First-principles data

| Compound | Symmetry | Case | Method | Lowest Γ-point phonon frequency excluding acoustic modes (imaginary reported as negative) [cm⁻¹] |
|---|---|---|---|---|
| HgSnSr | #186 | -1% [0001] uniaxial strain | PBEsol | 54.33 |